[revPBE+D3(BJ)] 4H-SiC, started as P63mc (remark: doubtful: it includes the strain energy of another functional's geometry): energy difference ΔE with respect to the R3m phase = -0.47 meV atom⁻¹